{"formula": "LaNi2TiZn", "sg": "I-4m2, #119", "xc": "HSE06", "calculated energy band gap [eV]": 0.0}
{"formula": "ordered W0.5Mo0.5Al", "sg": "Pmmm, #47", "xc": "HSEsol", "calculated energy band gap [eV]": 0.0}
{"formula": "TlCdRhI6", "sg": "P312", "xc": "revPBE0", "calculated energy band gap [eV]": 2.9}
{"formula": "Au9LiPd2", "sg": "P-3m1, #164", "xc": "HISS", "calculated energy band gap [eV]": 0.0}
{"formula": "LiCdPS4", "sg": "I-4", "case": "on the lattice of LiCdPSe4", "xc": "DD-RSH-CAM", "calculated energy band gap [eV]": 4.6}
{"formula": "SnC (tin carbide)", "sg": "P3m1, #156", "case": "+1.6% biaxial strain parallel to (0001)", "xc": "PBEsol0", "calculated energy band gap [eV]": 2.0}
{"formula": "AlCs2ScTe4", "sg": "C2, #5", "xc": "AM05", "calculated energy band gap [eV]": 2.0}
{"formula": "chalcopyrite-type zinc tin phosphide", "case": "+1% biaxial strain parallel to (001)", "xc": "B3LYP", "calculated energy band gap [eV]": 1.9, "experiment": "ZnSnP2 (chalcopyrite, I-42d): band gap 1.45 eV (300 K, direct, undoped)"}
{"formula": "Ag3AlGa2O6", "sg": "C2/m", "xc": "HSE06", "calculated energy band gap [eV]": 2.4}
{"formula": "ordered VCoSi0.75Ge0.25", "sg": "P-43m, #215", "xc": "TASK", "calculated energy band gap [eV]": 0.8}
{"formula": "ordered CsCuTe0.75Se0.25", "sg": "Cm, #8", "case": "[100] axis strained uniaxially by -1.5%", "xc": "evGW@r2SCAN", "calculated energy band gap [eV]": 2.4}
{"formula": "NiRu5Ti", "sg": "P4/mmm, #123", "xc": "r²SCAN", "calculated energy band gap [eV]": 0.0}
{"formula": "BaCCdF2O3", "sg": "P6_3/m, #176", "xc": "HSE06", "calculated energy band gap [eV]": 5.5}
{"formula": "CoGe2IrLu", "sg": "I-4m2, #119", "case": "-1.5% biaxial strain parallel to (001)", "xc": "HSE06", "calculated energy band gap [eV]": 0.0}
{"formula": "orthorhombic beryllium silicon nitride", "case": "+0.8% biaxial strain parallel to (001)", "xc": "DD-RSH-CAM", "calculated energy band gap [eV]": 7.6}
{"formula": "Sr2ScSbO6", "sg": "I4/m", "case": "+1.6% biaxial strain in the (110) plane", "xc": "LDA", "calculated energy band gap [eV]": 3.5}
{"formula": "ordered VS0.5Te1.5", "sg": "P-3m1, #164", "xc": "rVV10", "calculated energy band gap [eV]": 0.0}
{"formula": "CaGa4O7", "sg": "C2/c", "xc": "PBEsol", "calculated energy band gap [eV]": 2.7}
{"formula": "Cu7Si", "sg": "Fm-3m", "case": "-0.5% uniaxial strain along [110]", "xc": "r²SCAN", "calculated energy band gap [eV]": 0.0}
{"formula": "KNbO3 (potassium niobate)", "sg": "Amm2, #38", "xc": "HSE06", "calculated energy band gap [eV]": 3.3}
{"formula": "A15 niobium-germanium", "xc": "HSE06", "calculated energy band gap [eV]": 0.0, "experiment": "band gap 0 eV (A15, a metal, no gap)"}
{"formula": "As3In5S3", "sg": "Pmm2, #25", "xc": "BLYP", "calculated energy band gap [eV]": 0.2}
{"formula": "BiMgPSi", "sg": "I2_12_12_1, #24", "xc": "DD-r2SCANH", "calculated energy band gap [eV]": 1.0}
{"formula": "Cu7P", "sg": "Fm-3m, #225", "xc": "PBEsol", "calculated energy band gap [eV]": 0.0}